{"compound": "TiN(100) slab, bare before N was replaced by 2 O at 8.4 per nm²", "system": "recoil ejection of TiO from the surface, kick along the outward normal to the group TiO as a whole with ligands that it shared with its neighbours, which has 3 Ti-O and 1 O-Ti bonds to the surface and whose Ti lies 0.61 Å below the highest atom, 0.71 nm² cell at 0 K, one trajectory after a recoil of 13.89 eV", "method": "r2SCAN molecular dynamics", "kinetic energy of the TiO along the normal (at 8.35 fs) [eV]": 11.99, "kinetic energy of the TiO along the normal (at 17.56 fs) [eV]": 9.92, "kinetic energy of the TiO along the normal (at 27.3 fs) [eV]": 7.79, "kinetic energy of the TiO along the normal (at 37.92 fs) [eV]": 5.63, "kinetic energy of the TiO along the normal (at 52.74 fs) [eV]": 3.34, "kinetic energy of the TiO along the normal (at 68.64 fs) [eV]": 1.92}